Calculations on an O atom (bonded to 2 Ga and 1 Zn; 2.94 Å from the defect) at an O vacancy (charge 0; the missing O was bonded to 1 Ga and 2 Zn; nearest metals Zn at 1.6 Å, Ga at 1.7 Å, Zn at 1.8 Å, Zn at 2.7 Å and Zn at 3.3 Å) in amorphous InGaZnO4 with HSE06 on r2SCAN geometries (remark: such values missed their lab check; a learned potential made the glass) yield a quadrupole coupling C_Q of ¹⁷O of 4.74 MHz. Calculations on an O atom (bonded to 1 In, 1 Ga and 1 Zn; 3.57 Å from the defect) at interstitial H (charge -1; as H on metal; nearest metals Zn at 1.7 Å, Zn at 2.1 Å, Ga at 2.5 Å, In at 3.2 Å and Zn at 3.4 Å) in amorphous InGaZnO_x (In/Ga/Zn molar ratio 1/3/2) with HSE06 on r2SCAN geometries (remark: such values missed their lab check; a learned potential made the glass; usually not the lowest form at this charge) yield a quadrupole coupling C_Q of ¹⁷O of 5.26 MHz.